Computed values

We ran PBEsol on NaAuRe2O8 [I-4] (at 4.5 GPa) and found that its lattice parameter a is 5.209 angstrom, its unit-cell parameter c is 11.10 angstrom, its D<sub>calc</sub> is 7.942 g/cm3, its average nearest-neighbor distance is 1.851 angstrom, its shortest center-to-vertex distance in the Na coordination polyhedron is 2.389 angstrom and its maximum distance from Na to its first-shell neighbors is 2.497 angstrom.
When fergusonite YNbO4 [C2/c] is calculated with MACE-MPA-0 (machine-learned potential), the relative total energy (P2/c phase taken as zero) is -5.51 meV atom⁻¹.
We ran GLLB-SC on GeBi<sub>3</sub>SbTe<sub>7</sub> [P3m1, #156] and found that its CBM effective mass is 0.14 m_0.
When andalusite (Al<sub>2</sub>SiO<sub>5</sub>) is calculated with PBEsol, the harmonic average of the effective mass of holes over crystal directions is 3.008 m_0.